Calculated properties

At the derived from AMSET without the carriers' screening of phonons (r2SCAN's bands fitted to HSE06's, with spin-orbit coupling), and from the phonons' Boltzmann equation (r2SCAN+rVV10) level, monoclinic Sr₄SeS₃ [C2/m] shows a maximum p-type thermoelectric figure of merit at 600 K (κL scaled from 300 K) of 0.051. At the hybrid DFT (HSE06) level, Sr2VO4 [Fd-3m] shows a formation energy per atom of -2.67 eV per atom. According to r2SCAN, Reuss's bound at 300 K, cubic Al₂Ni₆Y₃ [Im3̄m] has a Reuss bulk modulus KR at 300 K (r2SCAN) of 104.9 GPa. At the r2SCAN+rVV10 level, an orthorhombic SnSrO₂(001) slab [Pmmn] shows a surface formation energy of 0.22 J/m^2. At the DFT (r2SCAN) level, an orthorhombic TcTiB₂(210) slab [Pnma] shows a surface formation energy of 2.83 J/m^2. According to r2SCAN+rVV10, hexagonal IrBa₃N₃ [P6₃/m] has a net magnetic moment μ of 0.00 Bohr magnetons per atom. According to r2SCAN+rVV10, orthorhombic Zr₂O₉P₂ [Cmce] has a net magnetic moment μ of 0.00 Bohr magnetons per atom. According to r2SCANh, monoclinic GeTe₂O₆ [P2₁/c] has a calculated minimum direct energy gap of 5.39 eV, a calculated SOC-corrected band gap of 5.25 eV, a calculated density of 5.13 g cm⁻³ and a decomposition energy (negative if stable) of -14 meV atom⁻¹. At the r2SCAN+rVV10, from the Fermi surface level, beta-Nb₂N shows a mean free-carrier plasma frequency ωpl of 3.91 eV. According to DFT (r2SCAN), orthorhombic Zr₃Pb₇O₂₀ [Cmmm] (remark: without LO-TO splitting) has an ω_max(Γ) of 691 cm⁻¹. According to r2SCAN+rVV10, SnC [Fm-3m] has a shear modulus G of 116 GPa and a Young's modulus (Y) of 277 GPa. At the r2SCAN's bands fitted to HSE06's (with spin-orbit coupling) level, tetragonal Ga₂SbP [I4̄2d] shows an electronic band gap used (HSE06 hybrid functional, spin-orbit effects included) of 1.51 eV. At the DFT (r2SCAN) level, rhombohedral MnTb₇Br₁₂ [R3̄] shows a formation energy per atom of -1.75 eV per atom. According to DFT (r2SCAN), Ba3In2Te2S4 [Imm2] has a B0 of 32 GPa. According to HSE06+D3, ottemannite Sn₂S₃ [Pnma] has a net magnetic moment μ of 0.00 Bohr magnetons per atom. According to PBEsol, with the gap widened to HSE06's, tetragonal BeMgSe₂ [I4̄2d] has an optical dielectric constant ε∞ with the gap opened to match HSE06 of 4.9 and a total (electronic + ionic) dielectric constant with the gap shifted to that of HSE06 of 7.6. According to BSE on r2SCAN, triclinic CdP₄O₁₁ [P1̄] (element: O, site: O3) has a redshift of the first oxygen K-edge peak from the conduction band onset by the Bethe-Salpeter equation of 0.4 eV and an O K-edge linear dichroism of 2.70 Mb. According to r2SCAN, from the Fermi surface, Ba8Ta7O24 [P3m1] has a mean free-carrier plasma frequency ωpl of 1.12 eV. At the DFT (r2SCAN) level, the (101) surface of Ca3GaAs3 [Pnma] shows a surface formation energy of 0.67 J/m^2. According to HSEsol, monoclinic CdSr₂O₂I₂ [C2/m] has a cell volume per atom of 25.1 Å^3/atom. At the r2SCAN, from the optical spectrum level, β-V₂N [P3̄1m] shows an intraband plasma energy ħω_p of 3.52 eV. At the hybrid DFT (HSE06) level, monoclinic ZnMg₄Se₅ [P2₁] shows a calculated minimum direct energy gap of 3.46 eV. According to DFT (r2SCAN), the (001) surface of Zr2Ag3 [P4/nmm] has a workfunction of 4.39 eV. According to r2SCAN+rVV10, for the best-conducting or the mean polarisation, tetragonal Al₂ZnHf [P4/mmm] (remark: above a zero of ε1 at 1.24 eV that is too damped to count) has a lowest plasmon excitation energy (polarization-averaged or polarized along the best-conducting direction) of 16.45 eV.